First-principles data

With transition-state theory on r²SCAN+rVV10, we obtain for the reaction O-H* + MoO2Cl2 → O-MoO2Cl* + HCl at a full inhibitor layer of (diethylamino)trimethylsilane (bound by SiMe3(NEt2) + H* → SiC3H9* + C4H11N; 2.8 per nm²), less one molecule per cell, on amorphous SiO2 surface bearing 4.1 OH groups per nm² (at a gas pressure of 10 Pa, in a 1.45 nm² simulation cell) (remark: not checked against measurements; one patch of a glass that a learned potential made; the slab has a lower form; with estimated vibrations) a log10(r_net / s⁻¹) per site at 250 °C, competing reactions neglected of -2.1, a log10(r_net / s⁻¹) per site at 400 °C, competing reactions neglected of -1.7 and a log10(r_net / s⁻¹) per site at 550 °C, competing reactions neglected of -1.4.